Q: What does binary-encounter-Bethe (BEB) theory on G0W0 levels//ωB97X-D3(BJ) give for gaseous GaCl2(OCH2CF3) (name: dichloro(2,2,2-trifluoroethoxo)gallium) (remark: not checked against measurements)?
A: The 12 eV total electron ionisation (EI) cross-section is 0.0265 Å², the 15 eV total electron ionisation (EI) cross-section is 1.37 Å², the 20 eV total electron ionisation (EI) cross-section is 4.56 Å², the 30 eV total electron ionisation (EI) cross-section is 9.94 Å², the 50 eV total electron ionisation (EI) cross-section is 15.2 Å² and the 70 eV total electron ionisation (EI) cross-section is 17.0 Å².

Q: What does binary-encounter-Bethe (BEB) theory on Hartree-Fock orbitals with an ωB97M-V threshold give for gaseous Sb(NCO)3 (name: tris(isocyanato)antimony) (remark: not checked against measurements)?
A: The 12 eV total electron ionisation (EI) cross-section is 0.142 Å², the 15 eV total electron ionisation (EI) cross-section is 1.09 Å², the 20 eV total electron ionisation (EI) cross-section is 3.40 Å², the 30 eV total electron ionisation (EI) cross-section is 8.17 Å², the 50 eV total electron ionisation (EI) cross-section is 12.8 Å² and the 70 eV total electron ionisation (EI) cross-section is 14.4 Å².

Task: estimate the binary-encounter-Bethe (BEB) theory on G0W0 levels//ωB97X-D3(BJ) result for gaseous Si(nPr)(OMe)3 (name: trimethoxy(propyl)silane) (remark: not checked against measurements).
Answer: 12 eV total electron ionisation (EI) cross-section 0.401 Å², 15 eV total electron ionisation (EI) cross-section 2.62 Å², 20 eV total electron ionisation (EI) cross-section 8.14 Å², 30 eV total electron ionisation (EI) cross-section 16.7 Å², 50 eV total electron ionisation (EI) cross-section 24.0 Å² and 70 eV total electron ionisation (EI) cross-section 25.9 Å²

Task: estimate the binary-encounter-Bethe (BEB) theory on G0W0 levels//ωB97X-D3(BJ) result for gaseous POBr3 (name: tribromooxophosphorus) (remark: not checked against measurements).
Answer: 12 eV total electron ionisation (EI) cross-section 0.282 Å², 15 eV total electron ionisation (EI) cross-section 2.47 Å², 20 eV total electron ionisation (EI) cross-section 6.39 Å², 30 eV total electron ionisation (EI) cross-section 11.5 Å², 50 eV total electron ionisation (EI) cross-section 15.5 Å² and 70 eV total electron ionisation (EI) cross-section 16.1 Å²

Q: What does binary-encounter-Bethe (BEB) theory on Hartree-Fock orbitals with an ωB97M-V threshold give for gaseous MoO2Cl2(OMe2) (name: dichloro(dimethyl ether)dioxomolybdenum) (remark: not checked against measurements)?
A: The 12 eV total electron ionisation (EI) cross-section is 0.0890 Å².

Task: estimate the binary-encounter-Bethe (BEB) theory on G0W0 levels//ωB97X-D3(BJ) result for gaseous Si(OMe)3(O2CH) (name: (formato)trimethoxysilane) (remark: not checked against measurements).
Answer: 12 eV total electron ionisation (EI) cross-section 0.183 Å², 15 eV total electron ionisation (EI) cross-section 1.71 Å², 20 eV total electron ionisation (EI) cross-section 5.77 Å², 30 eV total electron ionisation (EI) cross-section 12.7 Å², 50 eV total electron ionisation (EI) cross-section 19.2 Å² and 70 eV total electron ionisation (EI) cross-section 21.2 Å²

Q: What does binary-encounter-Bethe (BEB) theory on G0W0 levels//ωB97X-D3(BJ) give for gaseous NSi2H6 (name: disilylaminyl radical) (remark: not checked against measurements)?
A: The 12 eV total electron ionisation (EI) cross-section is 0.209 Å², the 15 eV total electron ionisation (EI) cross-section is 1.47 Å², the 20 eV total electron ionisation (EI) cross-section is 4.21 Å², the 30 eV total electron ionisation (EI) cross-section is 7.91 Å², the 50 eV total electron ionisation (EI) cross-section is 10.4 Å² and the 70 eV total electron ionisation (EI) cross-section is 10.7 Å².

Q: What does binary-encounter-Bethe (BEB) theory on G0W0 levels//ωB97X-D3(BJ) give for gaseous c-C4F6 (name: hexafluorocyclobutene) (remark: not checked against measurements)?
A: The 12 eV total electron ionisation (EI) cross-section is 0.0160 Å², the 15 eV total electron ionisation (EI) cross-section is 0.310 Å², the 20 eV total electron ionisation (EI) cross-section is 1.65 Å², the 30 eV total electron ionisation (EI) cross-section is 5.45 Å², the 50 eV total electron ionisation (EI) cross-section is 9.92 Å² and the 70 eV total electron ionisation (EI) cross-section is 11.9 Å².